crystal; system; theory; remark; result
aqueous reaction H2O + Y(OH)2(OY(OH)2(H2O))(H2O) → Y(OH)3(H2O) + Y(OH)3(H2O); undissociated molecules at 1 mol/L in pure water, no explicit solvent; ωB97M-V/SMD//B3LYP-D4; checked against only a few measurements; "Gibbs energy of reaction at 25 °C 42.3 kJ/mol; electronic energy of reaction 69.0 kJ/mol"
formation of CH₃COOH and Si(OH)(CH₃)(SiH₃)(OSiH₃) from CH₃C(O)OOH and Si(OH)(CH₃)(SiH₃)₂ in aqueous solution; undissociated molecules at 1 mol/L in pure water, no explicit solvent; r2SCAN-D4/SMD//B3LYP-D4; checked against only a few measurements; Gibbs energy of reaction at 25 °C -516.0 kJ/mol
formation of SiH₃F and SiH₂(OH)₂ from H₂O and SiH₂(OH)(SiH₂F) in aqueous solution; undissociated molecules at 1 mol/L in pure water, no explicit solvent; ωB97M-V/SMD//B3LYP-D4; checked against only a few measurements; "Gibbs energy of reaction at 25 °C -127.8 kJ/mol; electronic energy of reaction -114.4 kJ/mol"
formation of SiF(OH)(GeH₃)₂ and H₂ from SiHF(GeH₃)₂ and H₂O in aqueous solution; undissociated molecules at 1 mol/L in pure water, no explicit solvent; LC-ωPBE-D3(BJ)/SMD//B3LYP-D4; checked against only a few measurements; Gibbs energy of reaction at 25 °C -72.7 kJ/mol
formation of SiH₃(NH₂) and SiF(OH)₂(CH₂SiH₃) from HF and Si(OH)₂(NHSiH₃)(CH₂SiH₃) in aqueous solution; undissociated molecules at 1 mol/L in pure water, no explicit solvent; r2SCAN-D4/SMD//B3LYP-D4; "checked against only a few measurements; the continuum hydrates HF too weakly"; Gibbs energy of reaction at 25 °C -81.1 kJ/mol
solution reaction HCl + Sn(OH)₃(OIn(OH)₂(H₂O)) → In(OH)₃(H₂O) + SnCl(OH)₃ (solvent: water); undissociated molecules at 1 mol/L in pure water, no explicit solvent; ωB97M-V/SMD//B3LYP-D4; checked against only a few measurements; "Gibbs energy of reaction at 25 °C -55.6 kJ/mol; electronic energy of reaction -38.4 kJ/mol"
aqueous reaction H6F2O4Si4 (SMILES F[Si]1(F)O[SiH2]O[SiH2]O[SiH2]O1) + H2O → SiF2(OH)(OSiH2OSiH2OSiH2OH); undissociated molecules at 1 mol/L in pure water, no explicit solvent; r2SCAN-D4/SMD//B3LYP-D4; checked against only a few measurements; Gibbs energy of reaction at 25 °C 23.1 kJ/mol
the aqueous reaction H2O2 + GeH(GeH3)(SiH3)2 → H2O + GeH(SiH3)2(OGeH3); undissociated molecules at 1 mol/L in pure water, no explicit solvent; ωB97M-V/C-PCM//B3LYP-D4; checked against only a few measurements; Gibbs energy of reaction at 25 °C -324.7 kJ/mol
the aqueous reaction H2O + Si(OH)(NHSiH3)3 → SiH3(NH2) + Si(OH)2(NHSiH3)2; undissociated molecules at 1 mol/L in pure water, no explicit solvent; DLPNO-CCSD(T)/CBS//B3LYP-D4 plus ωB97M-V/SMD solvation; checked against only a few measurements; Gibbs energy of reaction at 25 °C -36.4 kJ/mol
aqueous reaction between Sn(OH)₃(OGa(OH)₂(H₂O)) and H₃PO₄ that yields P(O)(OH)₂(OGa(OH)₂(H₂O)) plus Sn(OH)₄; undissociated molecules at 1 mol/L in pure water, no explicit solvent; DLPNO-CCSD(T)/CBS//B3LYP-D4 plus ωB97M-V/SMD solvation; checked against only a few measurements; Gibbs energy of reaction at 25 °C -35.4 kJ/mol
formation of GeH₂(OH)₂ and SH(GeH₃) from H₂O and S(GeH₃)(GeH₂OH) in aqueous solution; undissociated molecules at 1 mol/L in pure water, no explicit solvent; ωB97M-V/C-PCM//B3LYP-D4; checked against only a few measurements; Gibbs energy of reaction at 25 °C 5.1 kJ/mol
formation of H₂ and SiHCl(SiH₃)₂ from HCl and SiH₂(SiH₃)₂ in aqueous solution; undissociated molecules at 1 mol/L in pure water, no explicit solvent; PBE0-D3(BJ)/SMD//B3LYP-D4; checked against only a few measurements; Gibbs energy of reaction at 25 °C -56.0 kJ/mol
aqueous reaction between Sb(OH)₂(OSb(OH)₂) and H₃PO₄ that yields P(O)(OH)₂(OSb(OH)₂) plus Sb(OH)₃; undissociated molecules at 1 mol/L in pure water, no explicit solvent; ωB97M-V/SMD//B3LYP-D4; checked against only a few measurements; "Gibbs energy of reaction at 25 °C -25.3 kJ/mol; electronic energy of reaction -23.5 kJ/mol"
formation of Ge(OH)₄ and SnH₄ from H₂O and Ge(OH)₃(SnH₃) in aqueous solution; undissociated molecules at 1 mol/L in pure water, no explicit solvent; ωB97M-V/C-PCM//B3LYP-D4; checked against only a few measurements; Gibbs energy of reaction at 25 °C -9.0 kJ/mol
aqueous reaction Si(OH)3(C≡CH) + H2O → C2H2 + Si(OH)4; undissociated molecules at 1 mol/L in pure water, no explicit solvent; LC-ωPBE-D3(BJ)/SMD//B3LYP-D4; checked against only a few measurements; Gibbs energy of reaction at 25 °C -66.7 kJ/mol
aqueous-phase reaction between Si(OH)₃(NHBH₂) and H₃PO₄ giving Si(OH)₃(OP(O)(OH)₂) and BH₂(NH₂); undissociated molecules at 1 mol/L in pure water, no explicit solvent; ωB97M-V/C-PCM//B3LYP-D4; checked against only a few measurements; Gibbs energy of reaction at 25 °C -55.8 kJ/mol